Computed values

With r²SCAN+rVV10, we obtain for monoclinic La4PNTe2 [P2/m, no. 10] an imaginary part of the interband dielectric function at 3 eV of 5.6 and an imaginary part of the interband dielectric function at 5 eV of 8.1.
With r²SCAN, we obtain for monoclinic Y2Mn4Al3C3 [C2/c, no. 15] an average partial charge on yttrium by Bader partitioning of 1.68 e, an average partial charge on manganese by Bader partitioning of 0.57 e, an average partial charge on aluminum by Bader partitioning of -0.31 e and an average partial charge on carbon by Bader partitioning of -1.57 e.
With r²SCAN, we obtain for L21 Fe2TiGe an average partial charge on iron by Bader partitioning of -0.47 e, an average partial charge on titanium by Bader partitioning of 1.32 e and an average partial charge on germanium by Bader partitioning of -0.37 e.
With r²SCAN, we obtain for triclinic C16H10Cu3N7S3 [P1, no. 1] a r2SCAN band gap before spin-orbit correction of 1.44 eV.
Calculations on Y3Ag5Zn6 [Immm] with r²SCAN yield a ρλ along the worst axis of 26.0 ×10⁻¹⁶ Ω m².
Calculations on monoclinic Rb2GdGaSi4O12 [C2/c, no. 15] with r²SCAN yield an average partial charge on rubidium by Bader partitioning of 0.89 e, an average partial charge on gadolinium by Bader partitioning of 2.26 e, an average partial charge on gallium by Bader partitioning of 2.00 e, an average partial charge on silicon by Bader partitioning of 3.33 e and an average partial charge on oxygen by Bader partitioning of -1.61 e.
Calculations on orthorhombic Ba3Mg4Sn4 [Immm, no. 71] with r²SCAN yield a ρλ along the worst axis of 602 ×10⁻¹⁶ Ω m².
With r²SCAN+rVV10, we obtain for monoclinic Na3SiTe3 [P2_1/c, no. 14] a hole effective mass along the b axis of 1.4 mₑ, a hole effective mass at 5° from the normal to the bc plane of 2.2 mₑ and a hole mass 5° off the c-axis of 5.8 mₑ.